Computed values

Crystal & System & Functional & Remark & Incremental reaction energy per added molecule (2.33 → 3.11 nm⁻², negative if exothermic) [eV] \\
\hline
bare rutile SnO2(110) & ordered monolayer of the amine C18H39N (R-NH2 → RNH2*, R = octadecyl) & optB88-vdW on rev-vdW-DF2 geometries & not checked against measurements; sensitive to the slab's thickness; a small difference, which magnifies errors & -3.3 \\